DFT results

Calculations on CO2 adsorbed on bare TiN(100) (coverage 0.86 per nm², intact) with r²SCAN+rVV10 yield a closest bonding distance of adsorbate O to surface Ti of 2.20 Å, a closest bonding distance of adsorbate C to surface N of 1.40 Å and a largest change in C-O bond length on adsorption of 0.114 Å.